Calculated properties

Calculations on the cesium rubidium telluride CsRb3Te2 (space group P-4m2) with DFT-LDA (remark: doubtful: it includes the strain energy of another functional's geometry) yield a formation energy of -1.1 eV per atom.
Calculations on HfZr2S2Se2Te2 (space group Cm) with HSE06+D3(BJ) yield a formation energy of -1.5 eV per atom.
Calculations on intermetallic Sr2IrPtIn4 (space group Amm2) with DFT-LDA (remark: doubtful: it includes the strain energy of another functional's geometry) yield a formation energy of -0.6 eV per atom.
Calculations on ScGe2SbSeS4 (space group Cm) with DFT-LDA (remark: doubtful: it includes the strain energy of another functional's geometry) yield a formation energy of -0.7 eV per atom.
With DFT-LDA, we obtain for LaAuOSe (space group P4/nmm) a formation energy of -2.0 eV per atom.
Calculations on antiperovskite La3AlN with HSE (remark: doubtful: it includes the strain energy of another functional's geometry) yield a formation energy of -0.9 eV per atom.
Calculations on intermetallic LaCd3Al2 (space group P6/mmm) with GGA-PBEsol yield a formation energy of -0.2 eV per atom.
Calculations on Tl3InP2Bi2 (space group C2) with HSE yield a formation energy of 0.1 eV per atom.
With PET-MAD-S 1.6 (machine-learned potential), we obtain for K2TeBr4I2 (space group I4/m) a formation energy of -1.2 eV per atom.
With r²SCAN, we obtain for WV3S8 (space group P-6m2) (remark: doubtful: it includes the strain energy of another functional's geometry) a formation energy of -1.0 eV per atom.
Calculations on Li4BaP2 (space group R-3m) with GGA-PBEsol yield a formation energy of -0.8 eV per atom.
With GGA-PBEsol, we obtain for intermetallic Ta2W4Ti (space group R-3m) a formation energy of 0.0 eV per atom.